crystal & symmetry & case & method & result \\
\hline
monoclinic bismuth bromide & No. 14 & -1% uniaxial strain parallel to [010] & rev-vdW-DF2 & lattice parameter along the a axis 6.858 Å; unit-cell parameter b 12.27 Å; c lattice constant 7.177 Å; calculated density 5.261 g/cc; nearest-neighbor distance averaged over all atoms 2.889 Å; minimum distance from Bi to its nearest neighbors 2.887 Å \\
Mg2ZrPbO6 & R3 & +2% biaxial strain in the (0001) plane & DFT-HSE06 & CBM effective mass 0.55 m_0 \\